1. O vacancy near the interface of HfO2/SiO2 on Si(001) (model 2), 3.7 Å deep in a-HfO2, measured from interface 3, the 2nd SiO2/HfO2 interface, 3-fold Hf-coordinated site: HSE06 (remark: one site in one model; one charge is only metastable; a lower structure may be missing; this method missed its lab check) (+2/0) charge transition level above the Si VBM 1.15 eV, E_C − E_t (+2/0, Si) -0.03 eV, E_t − E_v (+2/0), a-HfO2 4.17 eV, CTL (+2/0) depth below the a-HfO2 CBM 1.38 eV, E_t − E_v (+2/0), a-SiO2 4.74 eV, CTL (+2/0) depth below the a-SiO2 CBM 2.73 eV
2. H interstitial close to the Si(001)/SiO2 interface, 2.7 Å inside a-SiO2 from interface 1, coordinated by 1 O (q = +1) or 1 Si (q = -1): TASK (remark: one site in one model; one charge is only metastable; its depth differs with its charge; the same calculation in HSE06 missed its lab check) (+1/0) charge transition level above the Si VBM 1.11 eV
3. hafnium on the silicon site near the HfO2/silicon(001) interface, 2.7 Å into the Si from interface 2, the lower (001) face of Si against HfO2, at a site bonded to 4 Si: r2SCAN (remark: one site in one model; one charge is only metastable; not converged with the cell's size) (+1/0) charge transition level above the Si VBM -0.21 eV, (0/-1) charge transition level above the Si VBM 1.04 eV